bulk crystalline CrF3 [R-3c], etch reaction CrF3(s) + 2 Hacac(g) → CrF(acac)2(g) + 2 HF(g) by ωB97M-V//r2SCAN+rVV10 (remark: only r2SCAN+rVV10 has a lab check's verdict) => energy of the overall reaction per atom removed 2.06 eV
glassy HfOF2, reaction Hf* + 4 F* + 2 Zn(C2H5)2(g) → Hf vacancy + HfF2(C2H5)2(g) + 2 ZnF(C2H5)(g) at a top Hf atom (originally bonded to 6 F), 1.39 nm² cell by HSE06-D3(BJ)//r2SCAN+rVV10 (remark: r2SCAN+rVV10 missed its lab check on which materials etch; one site of one small amorphous model) => energy of the overall reaction per atom removed 4.73 eV
bulk MgF2 [P42/mnm], etch reaction MgF2(s) + 2 CH3SH(g) → Mg(SCH3)2(g) + 2 HF(g) by r2SCAN+rVV10 => energy of the overall reaction per atom removed 5.79 eV
F-covered bixbyite Y2O3(111) with 3.1 F atoms per nm², reaction Y* + 3 F* + 2 HNMe2(g) → Y vacancy + YF(NMe2)2(g) + 2 HF(g) at a top Y atom (originally bonded to 3 O and 3 F), 1.94 nm² cell by HSE06-D3(BJ)//r2SCAN+rVV10 (remark: r2SCAN+rVV10 missed its lab check on which materials etch) => energy of the overall reaction per atom removed 11.26 eV
fluorinated rutile SnO2 (110) facet with 9.3 × 10¹⁴ F atoms/cm², reaction Sn* + 4 F* + NH3(g) → Sn vacancy + SnF4(NH3)(g) at a top Sn atom (originally bonded to 5 O and 1 F), 1.29 nm² cell by rev-vdW-DF2//r2SCAN+rVV10 (remark: not checked against measurements; sensitive to the slab's thickness) => energy of the overall reaction per atom removed 3.48 eV
glassy ZrF4, reaction Zr* + 4 F* + 4 HI(g) → Zr vacancy + ZrI4(g) + 4 HF(g) at a top Zr atom (originally bonded to 6 F), 1.39 nm² cell by HSE06-D3(BJ)//r2SCAN+rVV10 (remark: r2SCAN+rVV10 missed its lab check on which materials etch; one site of one small amorphous model) => energy of the overall reaction per atom removed 3.47 eV
GaF3(01-12) with an extra GaF3 formula unit, reaction Ga* + 3 F* + Si(CH3)3(OCH3)(g) → GaF2(OCH3)(g) + SiF(CH3)3(g) at the added Ga atom (originally bonded to 6 F), 2.01 nm² cell by HSE06-D3(BJ)//r2SCAN+rVV10 (remark: r2SCAN+rVV10 missed its lab check on which materials etch) => energy of the overall reaction per atom removed 2.18 eV
fluorinated anatase TiO2(101), with 10.3 F per nm², reaction Ti* + 4 F* + 4 HI(g) → Ti vacancy + TiI4(g) + 4 HF(g) at a top Ti atom (originally bonded to 4 O and 2 F), 1.16 nm² cell by HSE06-D3(BJ)//r2SCAN+rVV10 (remark: r2SCAN+rVV10 missed its lab check on which materials etch) => energy of the overall reaction per atom removed 4.40 eV
β-phase PbF2(111), reaction Pb* + 2 F* + 2 H(Me2amd)(g) → Pb vacancy + Pb(Me2amd)2(g) + 2 HF(g) (Me2amd = N,N'-dimethylacetamidinate) at a top Pb atom (originally bonded to 7 F), 1.35 nm² cell by r2SCAN+rVV10 (remark: this method missed its lab check on which materials etch; may include a rearrangement of the surface; the vacancy's form may be peculiar to r2SCAN+rVV10) => energy of the overall reaction per atom removed 3.32 eV
five-coordinate site of α-AlF3(01-12), reaction Al* + 3 F* + CF3COOH(g) → Al vacancy + AlF2(CF3COO)(g) + HF(g) at a top Al atom (originally bonded to 5 F), 1.92 nm² cell by RPBE//r2SCAN+rVV10 (remark: r2SCAN+rVV10 missed its lab check on which materials etch) => energy of the overall reaction per atom removed 3.16 eV
F-covered monoclinic ZrO2(-111), 18.0 F atoms/nm², reaction Zr* + 4 F* + 4 CF3COOH(g) → Zr vacancy + Zr(CF3COO)4(g) + 4 HF(g) at a top Zr atom (originally bonded to 6 F; already out on the surface, 6.4 Å from its lattice site), in a rebuilt form of the surface, 1.33 nm² cell by HSE06-D3(BJ)//r2SCAN+rVV10 (remark: r2SCAN+rVV10 missed its lab check on which materials etch; the surface has many rebuilt forms, and lower ones may exist; the surface is metastable, as it has a lower form) => energy of the overall reaction per atom removed 3.35 eV
crystalline Fe [Im-3m], etch reaction Fe(s) + 2 HCl(g) + 2 PMe3(g) → FeCl2(PMe3)2(g) + H2(g) by rev-vdW-DF2//r2SCAN+rVV10 (remark: only r2SCAN+rVV10 has a lab check's verdict) => energy of the overall reaction per atom removed -1.59 eV
(-111) facet of HfF4, reaction Hf* + 4 F* + 3 Zn(C2H5)2(g) → Hf vacancy + HfF(C2H5)3(g) + 3 ZnF(C2H5)(g) at a top Hf atom (originally bonded to 6 F), 1.78 nm² cell by r2SCAN+rVV10 (remark: this method missed its lab check on which materials etch) => energy of the overall reaction per atom removed 6.47 eV
MnCl2(10-14), reaction Mn* + 2 Cl* + CH3COOH(g) → Mn vacancy + MnCl(CH3COO)(g) + HCl(g) at a top Mn atom (originally bonded to 5 Cl), 1.58 nm² cell by HSE06-D3(BJ)//r2SCAN+rVV10 (remark: r2SCAN+rVV10 missed its lab check on which materials etch) => energy of the overall reaction per atom removed 3.21 eV
bulk crystalline AgCl [Fm-3m], etch reaction AgCl(s) + Hhfac(g) → Ag(hfac)(g) + HCl(g) by ωB97M-V//r2SCAN+rVV10 (remark: only r2SCAN+rVV10 has a lab check's verdict) => energy of the overall reaction per atom removed 2.64 eV
bulk crystalline InF3 [R-3c], etch reaction InF3(s) + PEt3(g) → InF3(PEt3)(g) by HSE06-D3(BJ)//r2SCAN+rVV10 (remark: only r2SCAN+rVV10 has a lab check's verdict) => energy of the overall reaction per atom removed 1.41 eV
bulk crystalline CuCl [F-43m], etch reaction CuCl(s) + NH3(g) → CuCl(NH3)(g) by ωB97M-V//r2SCAN+rVV10 (remark: only r2SCAN+rVV10 has a lab check's verdict) => energy of the overall reaction per atom removed 0.52 eV
bulk crystalline CuBr [F-43m], etch reaction CuBr(s) + PMe3(g) → CuBr(PMe3)(g) by RPBE//r2SCAN+rVV10 (remark: only r2SCAN+rVV10 has a lab check's verdict) => energy of the overall reaction per atom removed -0.73 eV
bulk crystalline Al2O3 [R-3c], etch reaction 1/2 Al2O3(s) + 3 iPrOH(g) → Al(OiPr)3(g) + 1.5 H2O(g) by HSE06-D3(BJ)//r2SCAN+rVV10 (remark: only r2SCAN+rVV10 has a lab check's verdict) => energy of the overall reaction per atom removed 2.50 eV
bulk crystalline LiF [Fm-3m], etch reaction LiF(s) + 2 NMe3(g) → LiF(NMe3)2(g) by ωB97M-V//r2SCAN+rVV10 (remark: only r2SCAN+rVV10 has a lab check's verdict) => energy of the overall reaction per atom removed 1.28 eV
bare (110) surface of rutile GeO2, reaction Ge* + 4 HCOOH(g) → Ge vacancy holding 4 H + Ge(HCOO)4(g) at a top Ge atom (originally bonded to 5 O), 1.43 nm² cell by RPBE//r2SCAN+rVV10 (remark: r2SCAN+rVV10 missed its lab check on which materials etch; sensitive to the slab's thickness) => energy of the overall reaction per atom removed -0.35 eV
bulk crystalline SnF4 [I4/mmm], etch reaction SnF4(s) + 2 CH3SH(g) → SnF2(SCH3)2(g) + 2 HF(g) by RPBE//r2SCAN+rVV10 (remark: only r2SCAN+rVV10 has a lab check's verdict) => energy of the overall reaction per atom removed -0.16 eV
NiCl2(10-14) with an extra NiCl2 formula unit, reaction Ni* + 2 Cl* + 2 H(Me2amd)(g) → Ni(Me2amd)2(g) + 2 HCl(g) (Me2amd = N,N'-dimethylacetamidinate) at the added Ni atom (originally bonded to 4 Cl), 1.44 nm² cell by RPBE//r2SCAN+rVV10 (remark: r2SCAN+rVV10 missed its lab check on which materials etch; its electronic state is in doubt) => energy of the overall reaction per atom removed 0.74 eV
NiF2(110), reaction Ni* + 2 F* + 2 PMe3(g) → Ni vacancy + NiF2(PMe3)2(g) at a top Ni atom (originally bonded to 5 F), 1.20 nm² cell by rev-vdW-DF2//r2SCAN+rVV10 (remark: not checked against measurements; its electronic state is in doubt) => energy of the overall reaction per atom removed 0.84 eV